Computed values

Compound & Symmetry & Functional & Bulk modulus [GPa] \\
\hline
PdGe & P4/nmm & r2SCAN & 135 \\
orthorhombic SiAs2 & Pbam & r2SCAN+D4 & 25 \\
Sr2LaFe2O7 & I4/mmm & r2SCAN+U & 151 \\
Na2Pd3Tl & R-3m & r2SCAN & 75 \\
Zn4MnS5 & P3m1 & r2SCAN+rVV10 & 77 \\
PmAg2Cd & Fm-3m & r2SCAN & 76 \\
cubic Laves phase TmIr2 & - & r2SCAN & 224 \\
TbPd5Ga2 & I4/mmm & r2SCAN & 148 \\